DFT results

We ran r2SCAN+rVV10 on the band of the symmetric C-H stretch of CH3 bonded to N (2 modes per cell) at the reacting site after the step SiMe3(NMe2) → SiMe3* + NMe2* on Ag(111) (clean) (simulation cell of 1.2 nm²) (remark: not checked against measurements; the product may have lower forms) and found that its infrared intensity I⊥ (per cell, field perpendicular to the surface plane) is 39 km/mol.
When Si_C near the SiO₂/4H-SiC polar-face interfaces (model 3) (in 4H-SiC at a depth of 6.4 Å from its Si-face (0001) interface with SiO₂ (no. 1), 4 Si in the site's first shell) is calculated with DFT-HSE06 (remark: one site in one model; this method missed its lab check), the isotropic hyperfine coupling constant A_iso of the 29Si nucleus with the most spin density, charge state +1 is -4.7 MHz.
We ran r2SCAN+rVV10//rev-vdW-DF2 on H₂O₂ adsorbed on CH₂CHCH₂-precovered Rh(111) with 3.0 CH₂CHCH₂ per nm² (A = 1.01 nm²) (remark: the same calculation in rev-vdW-DF2 missed its lab check on clean surfaces; an adsorbed state may be short-lived; the slab's lower magnetic state isn't used) and found that its adsorption energy penalty vs. the clean surface (positive = weaker binding) is 0.03 eV.
When the recoil ejection of O from the surface of initially clean TiN(100) in which N is replaced by 2 O, 11.2 per square nanometre (PKA: O with 2 O–Ti bonds to the surface, depth from topmost atom: 0.08 Å, direction: outward normal, cell: 0.71 nm², temperature: 0 K) is calculated with DFT-r2SCAN (remark: not checked against measurements), the single-point removal energy of neutral O with no geometry optimization is 9.18 eV.
We ran r2SCAN molecular dynamics on one impact of a neutral 15 eV Ar atom on Cl-dosed clean Cu(111), 9.1 Cl atoms/nm² (impinging along the normal 0.1 Å from the centre of the widest gap in the top atoms, path 0.09 Å from Cu at depth 0.5 Å and 1.39 Å from Cu at depth 2.5 Å below the top, 0 K substrate) (remark: the adsorbed layer starts crowded, so much of this may come from its strain's release; one trajectory, not a mean) and found that its final kinetic energy Ek of the atoms left behind after a 193 fs simulation is 4.53 eV, its final potential energy gain after 193 fs is 4.99 eV and its energy dissipated by the damping representing the surrounding solid by the end of the 193 fs run is 3.11 eV.
When Ge at the coincidence interface of Mo(110) with β-Si3N4(0001) (one solute atom per 1.05 nm², matched at 15:2 surface cells, rotated by 19.5°, Si3N4 strained by 3.6% and 1.5%) is calculated with RPBE (remark: the same calculation in r2SCAN missed its lab check; an idealized interface, with no sites tried inside the Si3N4; the fracture surfaces are metastable), the change in Griffith work of interfacial separation per solute atom (Rice-Wang, negative if embrittling), solute on the molybdenum fracture surface is -0.73 eV.
When Sc/Mo co-doped tetragonal ZrO₂ (P42/nmc) with 12.5% Sc and 6.25% Mo on the cation sites (cell and ions relaxed to zero stress, single Zr₂₆Sc₄Mo₂O₆₄ SQS cell) is calculated with DFT (LDA) (remark: the same calculation in r2SCAN+rVV10 missed its lab check), the energy relative to the polar orthorhombic Pca2_1 phase is -15.7 meV per formula unit.
We ran DFT-r2SCAN on an ordered alloy with B substituting for 1 of 8 Al atoms in AlN [P6₃mc, #186] (wurtzite, charge-neutral Al₇BN₈ supercell, space group P3m1, (10-10)[-12-10] shear, other stress components relaxed) (remark: not checked against measurements; the structure may change to another form before the highest stress; earlier instabilities weren't tested) and found that its critical engineering shear strain at the stress peak is 20 % and its relative change in theoretical shear strength compared with the undoped material is -18.4 %.
We ran r2SCAN+rVV10 on one He atom in vitreous Na₂Si₂O₅ (at one cell's bottleneck, in a ring of 3 Na, 2 Si and 5 O atoms, centred 1.96 Å from the nearest atom of the undisturbed glass, closest contact He to Na 2.12 Å) (remark: a learned potential made the glass) and found that its length of the activated jump is 5.0 Å, its maximum host-atom displacement between the endpoints of the migration step is 0.1 Å, its single-jump Ea from the less stable side (coarser settings) is 0.41 eV and its diffusion barrier of that individual hop from its more stable site, with coarser settings is 0.44 eV.
When Hf on Zr's site in ZrC [Fm-3m] is calculated with PBEsol on r2SCAN geometries (remark: not checked against measurements), the dissolution energy of Hf with elemental bulk Hf and Zr as reference states is -0.12 eV.
When SiH₂Cl(ads) → SiH₂(ads) + Cl(ads) on Ti₅Si₃(0001) with mixed Si/Ti termination is calculated with rev-vdW-DF2 (remark: the program warned about an electronic state; the barrier may be too low, as DFT didn't follow the whole path), the d(Si–Cl) at the transition state for the bond being cleaved is 2.87 Å, the imaginary frequency of the transition state (magnitude, rigid slab) is 82 cm-1, the Bader charge on the adsorbate in the transition state (net) is -1.15 e and the zero-point energy correction to the forward activation energy is -0.01 eV.
We ran optB88-vdW//rev-vdW-DF2 on the reaction SiH3CH3* → CH3* + SiH3* on Co/Si-terminated CoSi(100) precovered with 0.6 iPr-dad per nm² (1.56 nm² cell, iPr-dad: 1,4-diisopropyl-1,4-diazabutadiene) (remark: the same calculation in rev-vdW-DF2 missed its lab check on clean surfaces' barriers; the barrier may be too high, as the path starts above the reactants' lowest state) and found that its reverse barrier referenced to the products adsorbed separately is 1.23 eV and its energy of the activated complex relative to the reactant in the gas phase is -0.08 eV.
When the etch step (*O)2SiF2 + FNO(g) → (*O)SiF3 + *ONO (FNO breaking the Si-O back bond; once the site has reacted with 1 HF) on a-SiO₂ with 4.1 F atoms/nm² (reacting Si: initial d(Si-F) = 1.56, 1.57 Å, d(Si-O) = 1.60, 1.60 Å, 1.60 Å bond broken, 1.45 nm² supercell) is calculated with HSE06-D3(BJ)//r2SCAN+rVV10 (remark: not checked against measurements; one patch of a glass that a learned potential made; one site of one small amorphous model; the surface is metastable, as it has a lower form), the initial-state adsorption energy Ead (negative for binding) is -0.25 eV, the E_rxn (product minus isolated reactants) is -0.09 eV and the reaction energy from separated reactants to product at the most favorable site found is -0.31 eV.
We ran RPBE on r2SCAN+rVV10 geometries on a shorted MIM structure with VN(001) plates and a (001)-oriented P4mm KNbO₃ insulator (16 cation planes thick, ending in NbO2 below and KO above, rock-salt VN strained to fit the film, started as one domain, polarized toward the top interface, polarity named as it started) (remark: not checked against measurements; the film split into two opposed domains, so its polarization and field are only means; carriers spilled into the film in r2SCAN+rVV10, so barriers and fields reflect a pinned band edge, not the interface; rough, as the potential in the film isn't linear) and found that its internal electric field along the film normal (positive along the polarization) is -1.2 MV/cm.
We ran r2SCAN with HSE06 band edges on an interstitial Cr atom in cubic Dy₂O₃ (remark: a lower state may be missing; less sure for a partly filled d or f shell; an unsure finite-size correction; the host's gap may be too narrow) and found that its E(3+/4+) - E_VBM is 0.74 eV, its E_CBM - E(3+/4+) is 4.72 eV, its E(2+/3+) - E_VBM is 3.18 eV and its E_CBM - E(2+/3+) is 2.27 eV.
When an interstitial Cu atom in α-Ga₂O₃ (+1 charge state, excluding phonon scattering by free carriers, isotropic average) is calculated with r2SCAN + T-matrix and Boltzmann transport (remark: this method missed its lab check on dopants that give free carriers; the defect's scattering is probably a little low; rough, as an atom is too loosely held to be harmonic), the concentration of defects at which the phonon thermal conductivity at 300 K falls by 10% is 4.6e+19 per cm³ and the concentration of defects at which the phonon thermal conductivity at 300 K falls by 50% is 8.2e+20 per cm³.
We ran DFT-HSE06 on oxygen vacancy in amorphous indium–tin–zinc oxide (In:Sn:Zn atomic ratio 1:1:1) (site-averaged, Fermi level at the conduction band minimum (n-type limit), ½O₂ reference) (remark: a learned potential made the glass; not checked against measurements; some of its traps are shallow in r2SCAN, and may ionise in a larger cell) and found that its defect formation energy, q = 0 is 3.35 eV.
When Mo5Si3 [I4/mcm] (W5Si3-type structure, in tension along [110], other stresses relaxed) is calculated with DFT-r2SCAN, the tensile modulus at low strain is 383 GPa.
We ran DFT-r2SCAN on calcium- and zirconium-codoped wurtzite GaN, with 16.7% and 16.7% of cation sites occupied, respectively ((0001) layer biaxially strained by +2%, one quasi-random Ga₃₂Ca₈Zr₈N₄₈ structure, one polar domain) (remark: not checked against measurements) and found that its stiffness tensor element c11 is 224 GPa, its stiffness tensor element c12 is 107 GPa, its stiffness tensor element c13 is 99 GPa, its stiffness tensor element c33 is 186 GPa and its stiffness tensor element c44 is 73 GPa.
When the reaction Ru(Me-amd)2(CO)2* → Ru(Me-amd)2(CO)* + CO* on Al-terminated RuAl(100) precovered with 4.3 C2H5 per nm² (1.61 nm² cell, Me-amd: N,N'-dimethylacetamidinate) is calculated with RPBE//rev-vdW-DF2 (remark: the reactant is unbound in this method, so this means little), the energy barrier for the surface reaction from the adsorbed initial state is 4.66 eV.
We ran RPBE on r2SCAN geometries on Mn impurity in Ni₃Si [Pm-3m, #221] (element-rich limits at μi = μi(pure element) or where a vacancy formation energy reaches zero, other compounds neglected) (remark: the same calculation in r2SCAN missed its lab check; this route is in doubt) and found that its Q (V_Ni mechanism, equilibrium, Ni-rich, from the most stable site) is 2.71 eV and its Si-rich equilibrium activation enthalpy of diffusion via V_Ni, with its most stable site as the zero of energy is 1.76 eV.
We ran r2SCAN+rVV10 on the reaction N-H* + WF6 → N-WF5* + HF (first ligand exchange) on (NH₂ + H)/GaN(10-10) at a coverage of one NH₂ on each surface Ga and one H on each surface N (simulation cell of area 0.99 nm²) (remark: not checked against measurements; includes a rearrangement of the surface; other bonds change too) and found that its reactant Ead (negative for exothermic adsorption) is -1.61 eV.
When substitutional Pd on one Si site 4.6 Å below the Si-terminated NiSi₂(111) surface is calculated with RPBE on rescaled rev-vdW-DF2 geometries (remark: the same calculation in rev-vdW-DF2 missed its lab check on pure metals), the energy to replace one silicon atom with palladium using the elemental solids as reservoirs is -0.53 eV.
When an O vacancy with added 2 F near the interface of orthorhombic Hf0.5Zr0.5O2(100) on amorphous Al2O3 (0.0 Å into the amorphous Al2O3 from interface 1) is calculated with DFT-HSE06 (remark: one site in one model; this method missed its lab check), the isotropic hyperfine coupling constant A_iso of the 91Zr nucleus with the most spin density, charge state -1 is 55.8 MHz.